DFT results

When the noncentrosymmetric orthorhombic Pca2₁ polymorph of Hf₀.₅Zr₀.₅O₂ ((101) film at -3% biaxial strain, one quasi-random Hf16Zr16O64 cell, uniform polarization reversal through the tetragonal structure) is calculated with r2SCAN+rVV10, the mean travel of the anions relative to the cations is 0.615 Å and the effective charge of an anion over its travel is -1.98 e.
We ran r2SCAN+rVV10 on polar orthorhombic (Pca21) ZrO₂ with Sr on 6.25% of the cation sites and Mo on 6.25% of the cation sites (stress-free, one quasi-random Zr28Sr2Mo2O64 cell, uniform polarization reversal with oxygen crossing the cation planes, through Pbcm) and found that its mean travel of the anions relative to the cations is 0.738 Å and its effective charge of an anion over its travel is -2.01 e.
When polar orthorhombic (Pca21) ZrO₂ with Ce on 6.25% of the cation sites ((001) film at +2% biaxial strain, one quasi-random Zr30Ce2O64 cell, uniform polarization reversal with the polar and spacer layers swapping roles) is calculated with r2SCAN+rVV10, the mean travel of the anions relative to the cations is 0.506 Å and the effective charge of an anion over its travel is -1.87 e.
We ran r2SCAN+rVV10 on vacancy-compensated Er-doped Pca2₁ Hf₀.₅Zr₀.₅O₂, Er on 6.25% of cation sites and vacancies on 1.56% of O sites ((111) film at 0% biaxial strain, one quasi-random Hf15Zr15Er2O63 cell, uniform polarization reversal with oxygen crossing the cation planes, through Pbcm) and found that its mean travel of the anions relative to the cations is 0.706 Å and its effective charge of an anion over its travel is -2.02 e.
We ran r2SCAN+rVV10 on Pca21 HfO₂ with Se replacing 3.12% of the anions (stress-free, Hf32O62Se2 cell, uniform polarization reversal with the polar and spacer layers swapping roles) and found that its mean travel of the anions relative to the cations is 0.625 Å and its effective charge of an anion over its travel is -1.94 e.
We ran r2SCAN+rVV10 on polar orthorhombic (Pca21) HfO₂ with Ti on 12.5% of the cation sites ((111) film at +2% biaxial strain, one quasi-random Hf28Ti4O64 cell, uniform polarization reversal through the tetragonal structure) (remark: the tetragonal structure is distorted) and found that its mean travel of the anions relative to the cations is 0.481 Å and its effective charge of an anion over its travel is -1.92 e.
We ran r2SCAN+rVV10 on vacancy-compensated Be-doped Pca2₁ ZrO₂, Be on 3.12% of cation sites and vacancies on 1.56% of O sites ((001) film at -2% biaxial strain, one quasi-random Zr31BeO63 cell, uniform polarization reversal with oxygen crossing the cation planes, through Pbcm) and found that its mean travel of the anions relative to the cations is 0.732 Å and its effective charge of an anion over its travel is -1.96 e.
When vacancy-compensated Zn-doped Pca2₁ Hf₀.₅Zr₀.₅O₂, Zn on 3.12% of cation sites and vacancies on 1.56% of O sites ((111) film at +2% biaxial strain, one quasi-random Zr16Hf15ZnO63 cell, uniform polarization reversal with oxygen crossing the cation planes, through Pbcm) is calculated with r2SCAN+rVV10, the mean travel of the anions relative to the cations is 0.760 Å and the effective charge of an anion over its travel is -2.01 e.
We ran r2SCAN+rVV10 on polar orthorhombic (Pca21) HfO₂ with Al on 3.12% of the cation sites and V on 3.12% of the cation sites (stress-free, one quasi-random Hf30AlVO64 cell, uniform polarization reversal with oxygen crossing the cation planes, through Pbcm) and found that its mean travel of the anions relative to the cations is 0.753 Å and its effective charge of an anion over its travel is -2.04 e.
When Hf₀.₅Zr₀.₅O₂:(Y,F) in the polar Pca2₁ phase, 3.12% cation-site Y and 1.56% anion-site F (stress-free, one quasi-random Zr16Hf15YO63F cell, uniform polarization reversal through the tetragonal structure) is calculated with r2SCAN+rVV10, the mean travel of the anions relative to the cations is 0.568 Å and the effective charge of an anion over its travel is -1.92 e.
When wurtzite AlN with Zn on 8.33% of the cation sites and Zr on 8.33% of the cation sites ((0001) film at -2% biaxial strain, one quasi-random Al40Zn4Zr4N48 cell, uniform polarization reversal through the layered hexagonal structure) is calculated with r2SCAN+rVV10, the mean travel of the anions relative to the cations is 1.230 Å and the effective charge of an anion over its travel is -2.92 e.
We ran r2SCAN+rVV10 on vacancy-compensated La-doped Pca2₁ ZrO₂, La on 6.25% of cation sites and vacancies on 1.56% of O sites ((111) film at -3% biaxial strain, one quasi-random Zr30La2O63 cell, uniform polarization reversal with oxygen crossing the cation planes, through Pbcm) and found that its mean travel of the anions relative to the cations is 0.657 Å and its effective charge of an anion over its travel is -2.02 e.
We ran r2SCAN+rVV10 on polar orthorhombic (Pca21) HfO2 with Gd on 12.5% of the cation sites and compensating vacancies on 3.12% of the O sites ((001) film at 0% biaxial strain, one quasi-random Hf28Gd4O62 cell, uniform polarization reversal with oxygen crossing the cation planes, through Pbcm) and found that its mean travel of the anions relative to the cations is 0.753 Å and its effective charge of an anion over its travel is -2.02 e.
We ran r2SCAN+rVV10 on polar orthorhombic (Pca21) HfO₂ with Sr on 3.12% of the cation sites and Mo on 3.12% of the cation sites (stress-free, one quasi-random Hf30SrMoO64 cell, uniform polarization reversal with oxygen crossing the cation planes, through Pbcm) and found that its mean travel of the anions relative to the cations is 0.698 Å and its effective charge of an anion over its travel is -2.04 e.
When wurtzite Al0.75Sc0.25N with Zr on 6.25% of the cation sites and compensating vacancies on 2.08% of the cation sites ((0001) film at +1% biaxial strain, one quasi-random Al32Sc12Zr3N48 cell, uniform polarization reversal through the layered hexagonal structure) is calculated with r2SCAN+rVV10, the mean travel of the anions relative to the cations is 0.893 Å and the effective charge of an anion over its travel is -3.06 e.
When polar orthorhombic (Pca21) ZrO₂ with Ge on 3.12% of the cation sites and Ce on 3.12% of the cation sites (stress-free, one quasi-random Zr30GeCeO64 cell, uniform polarization reversal with oxygen crossing the cation planes, through Pbcm) is calculated with r2SCAN+rVV10, the mean travel of the anions relative to the cations is 0.754 Å and the effective charge of an anion over its travel is -2.03 e.
We ran r2SCAN+rVV10 on wurtzite AlN with Mg on 16.7% of the cation sites and Zr on 16.7% of the cation sites ((0001) film at +3% biaxial strain, one quasi-random Al32Mg8Zr8N48 cell, uniform polarization reversal through the layered hexagonal structure) and found that its mean travel of the anions relative to the cations is 0.895 Å and its effective charge of an anion over its travel is -3.08 e.
We ran r2SCAN+rVV10 on polar orthorhombic (Pca21) Hf₀.₅Zr₀.₅O₂ with Sn on 6.25% of the cation sites ((111) film at 0% biaxial strain, one quasi-random Hf15Zr15Sn2O64 cell, uniform polarization reversal with oxygen crossing the cation planes, through Pbcm) and found that its mean travel of the anions relative to the cations is 0.706 Å and its effective charge of an anion over its travel is -2.04 e.
When cation-deficient wurtzite ZnO with 4.17% of cation sites vacant to compensate Ge on 4.17% of cation sites (stress-free, one quasi-random Zn44Ge2O48 cell, uniform polarization reversal through the layered hexagonal structure) is calculated with r2SCAN+rVV10, the mean travel of the anions relative to the cations is 1.240 Å and the effective charge of an anion over its travel is -1.99 e.
When Mg and Si co-doped wurtzite AlN (16.7% and 16.7% of cation sites, respectively) ((0001) film at 0% biaxial strain, one quasi-random Al32Mg8Si8N48 cell, uniform polarization reversal through the layered hexagonal structure) is calculated with r2SCAN+rVV10, the mean travel of the anions relative to the cations is 1.176 Å and the effective charge of an anion over its travel is -2.99 e.
We ran r2SCAN+rVV10 on Mg and Si co-doped wurtzite Al₀.₇₅Sc₀.₂₅N (2.08% and 2.08% of cation sites, respectively) (stress-free, one quasi-random Al34Sc12SiMgN48 cell, uniform polarization reversal through the layered hexagonal structure) and found that its mean travel of the anions relative to the cations is 1.099 Å and its effective charge of an anion over its travel is -3.00 e.
We ran r2SCAN+rVV10 on wurtzite GaN with 4.17% of the anions replaced by As (stress-free, Ga48N46As2 cell, uniform polarization reversal through the layered hexagonal structure) and found that its mean travel of the anions relative to the cations is 1.287 Å and its effective charge of an anion over its travel is -2.96 e.
We ran r2SCAN+rVV10 on polar orthorhombic (Pca21) HfO₂ with Y on 12.5% of the cation sites and Mo on 6.25% of the cation sites (stress-free, one quasi-random Hf26Y4Mo2O64 cell, uniform polarization reversal with oxygen crossing the cation planes, through Pbcm) and found that its mean travel of the anions relative to the cations is 0.737 Å and its effective charge of an anion over its travel is -2.05 e.
When polar orthorhombic (Pca21) ZrO₂ with Zn on 6.25% of the cation sites and W on 6.25% of the cation sites (stress-free, one quasi-random Zr28Zn2W2O64 cell, uniform polarization reversal through the tetragonal structure) is calculated with r2SCAN+rVV10, the mean travel of the anions relative to the cations is 0.549 Å and the effective charge of an anion over its travel is -1.99 e.